Calculated properties

wurtzite zinc monoxide, nearest-neighbor S_O–Liᵢ pair, charge +1, atom: S with 4 Zn at 2.25 to 2.27 Å and 1 Li at 2.57 Å, part of the defect by HSE06 ΔSCF on r²SCAN geometries (remark: such values missed their lab check, which had only other elements) -> S 2p core-level binding energy shift relative to substitutional S on the O site in charge state 0 0.57 eV
2H-moly disulfide (space group P6₃/mmc), nearest-neighbor N_S–N_S pair, 2H polytype, at the measured lattice, charge 0, atom: S with 3 Mo at 2.40 Å, 5.3 Å from the defect by HSE06 ΔSCF on r²SCAN geometries (remark: such values missed their lab check, which had only other elements) -> S 2p XPS chemical shift relative to the defect-free host 0.00 eV
tungstenite (tungsten(IV) sulfide) (space group P6₃/mmc), nearest-neighbor Cl_S–Hᵢ pair, 2H polytype, at the measured lattice, charge 0, atom: S with 3 W at 2.38 to 2.41 Å, 3.7 Å from the defect by r²SCAN ΔSCF (remark: such values missed their lab check, which had only other elements) -> S 2p XPS chemical shift relative to the defect-free host -0.17 eV, initial-state component of the sulfur 2p XPS chemical shift, referenced to the defect-free host -0.15 eV, final-state term of the S 2p CLS (referenced to the defect-free bulk) -0.02 eV
diamond cubic Si (space group Fd-3m), S on Si's site next to Te on Si's site, charge +2, atom: S with 3 Si at 2.28 to 2.29 Å, part of the defect by HSE06 ΔSCF on r²SCAN geometries (remark: such values missed their lab check, which had only other elements; one k-point can split like atoms by about 0.3 eV; less sure, as charge may have moved towards the hole) -> S 2p core-level binding energy shift relative to substitutional S on the Si site in charge state 0 0.48 eV
α-quartz silicon(IV) oxide, nearest-neighbor N_O–S_O pair, charge -1, atom: S with 2 Si at 2.05 to 2.14 Å, part of the defect by r²SCAN ΔSCF (remark: such values missed their lab check, which had only other elements) -> S 2p core-level binding energy shift relative to substitutional S on the O site in charge state 0 -1.35 eV, initial-state contribution to the S 2p core-level shift relative to substitutional S on the O site in charge state 0 -1.25 eV, core-hole screening contribution to the S 2p binding-energy shift with respect to substitutional S_O with charge 0 -0.10 eV
wurtzite gallium mononitride, nearest-neighbor S_N–Hᵢ pair, charge 0, atom: S with 4 Ga at 2.24 to 2.35 Å, part of the defect by r²SCAN ΔSCF (remark: such values missed their lab check, which had only other elements) -> S 2p core-level binding energy shift relative to substitutional S on the N site in charge state +1 -0.56 eV, initial-state contribution to the S 2p core-level shift relative to substitutional S on the N site in charge state +1 -0.52 eV, core-hole screening contribution to the S 2p binding-energy shift with respect to substitutional S_N with charge +1 -0.04 eV
4H-carborundum (space group P6₃mc), point defect S_C, 4H polytype, charge 0, on the C site with 4 Si at 1.88 to 1.90 Å, atom: S with 4 Si at 2.16 to 2.49 Å, part of the defect by HSE06 ΔSCF on r²SCAN geometries (remark: such values missed their lab check, which had only other elements) -> S 2p core-level binding energy shift relative to substitutional S on the C site in charge state +2 -1.45 eV